Calculations on monoclinic CdXeF10B2 [P21/c, No. 14] with r2SCAN+rVV10 yield a B0 of 26 GPa.
With r2SCAN, we obtain for tetragonal Pd12Mn3Mg [P4/mmm, No. 123] a mean atoms-in-molecules (AIM) basin volume for Mg of 5.4 Å^3, a mean atoms-in-molecules (AIM) basin volume for Mn of 10.8 Å^3 and a mean atoms-in-molecules (AIM) basin volume for Pd of 16.8 Å^3.
With GW (G0W0 from r2SCAN), we obtain for Mg2C3 [C2/m] a calculated band gap of 2.79 eV.
With r2SCAN, we obtain for Zr2CuAl5 [Pbam] a Vzz(Zr) of 0.82 ×10²¹ V/m², a (Vxx − Vyy)/Vzz at the Zr site of 0.23, a Zr quadrupolar coupling magnitude of 3.49 MHz, a highest ν_NQR(Zr) of 1.04 MHz, a Vzz(Cu) of 3.31 ×10²¹ V/m² and a (Vxx − Vyy)/Vzz at the Cu site of 0.00.